Computed values

[DFT (r2SCAN)] Mn6O20Sr7 (Amm2): theoretical bandgap = 1.56 eV
[the study of doping limits (r2SCAN, against HSE06's band edges)] Al4P2Se4Zn (C222): EF − EV at the p-type doping limit = 1.10 eV, n-type Fermi-level pinning position below the conduction band edge = 0.19 eV, lower of the n-type and p-type doping limits = 0.19 eV